DFT results

In₄Ge₄Si₄AsP₃ (Cm, #8) / r2SCAN+rVV10 / min ω_opt(Γ) 57 1/cm / top of the phonon spectrum at Γ with the LO–TO correction applied 463 1/cm / reciprocal effective permittivity for polarons (1/ε∞ − 1/ε0) 0.0096
GdB₃O₆ (R3̄c, #167) / r2SCAN meta-GGA / min ω_opt(Γ) -133 1/cm
AcInGa (P6₃mc, #186) / r2SCAN+rVV10 / min ω_opt(Γ) 45 1/cm / highest Γ-point phonon frequency without LO–TO splitting 206 1/cm
BiAsO2S (P21/c) / r2SCAN+D4 / min ω_opt(Γ) 38 1/cm / top of the phonon spectrum at Γ with the LO–TO correction applied 752 1/cm
MoO(OH) (Pmn2₁, #31) / r2SCAN+U / min ω_opt(Γ) 156 1/cm
InSb3S6 (P21/m) / r2SCAN+rVV10 / min ω_opt(Γ) 17 1/cm / top of the phonon spectrum at Γ with the LO–TO correction applied 345 1/cm / mean polar phonon frequency 86 1/cm
LiInTe₂ (Pmc2₁, #26) / r2SCAN+rVV10 / min ω_opt(Γ) 29 1/cm / top of the phonon spectrum at Γ with the LO–TO correction applied 349 1/cm
Li2I3 (C2/m) / r2SCAN+D4 / min ω_opt(Γ) 31 1/cm / top of the phonon spectrum at Γ with the LO–TO correction applied 286 1/cm / minimum principal static dielectric constant ε_s,min 9.78
CdIn₃AsSe₄ (P1, #1) / r2SCAN+rVV10 / min ω_opt(Γ) 55 1/cm / top of the phonon spectrum at Γ with the LO–TO correction applied 240 1/cm / maximum eigenvalue of the total (electronic + ionic) static dielectric tensor 11.2
CrVO₄ (C2/m, #12) / r2SCAN+U / min ω_opt(Γ) 67 1/cm
FeNbO4 (C2/m) / r2SCAN+U / min ω_opt(Γ) 98 1/cm
CdVO₃ (Pnma, #62) / r2SCAN+U / min ω_opt(Γ) 49 1/cm